crystal & symmetry & theory & result \\
\hline
Mn₈Sc₃W & P1 & DFT (r2SCAN) & states at the Fermi level per eV per atom of its element (Sc 3d) 0.73; states at the Fermi level per eV per atom of its element (W 5d) 0.98; states at the Fermi level per eV per atom of its element (Mn 3d) 0.52 \\
Hf3MnRh2 & P4/mmm & DFT (r2SCAN) & absorption of a small sphere in water (400 to 700 nm) 13 μm²/μm³; absorption of a small sphere in water (700 to 1350 nm) 6.1 μm²/μm³ \\
AuCrPd₆ & P4/mmm & DFT (r2SCAN) & magnetic moment 0.00 μB/atom \\
CuPd₂Zn₃ & P4/mmm & DFT (r2SCAN) & absorption of a small sphere in water (400 to 700 nm) 28 μm²/μm³; absorption of a small sphere in water (700 to 1350 nm) 2.7 μm²/μm³ \\
C₁₅H₁₇ClN₂ & P1̄ & r2SCAN with spin–orbit coupling & valence spin splitting 0.00 meV; valence spin splitting coefficient α 0.00 eV Å; conduction spin splitting 0.00 meV; conduction spin splitting coefficient α 0.00 eV Å \\
CdCsI₆Np & C2 & r2SCAN+U & sizes of spin moments (with spin-orbit coupling, Np) 3.74 μB; net spin moment (with spin-orbit coupling) 3.89 μB per formula unit \\
Sb₂ScSe₆Tl₃ & C2/m & r2SCAN+rVV10 & electrons per atom (filled shells, Sb 5p) 2.4; electrons per atom (filled shells, Se 4p) 4.6; band centre from the valence band top (filled shells, Se 4p) -2.69 eV \\
MnO₅Se₂ & C2/c & r2SCAN+U & elastic constant (C11) 113 GPa; elastic constant (C12) 48.8 GPa; elastic constant (C13) 14.6 GPa; elastic constant (C22) 123 GPa; elastic constant (C23) 23.4 GPa; elastic constant (C33) 46.2 GPa \\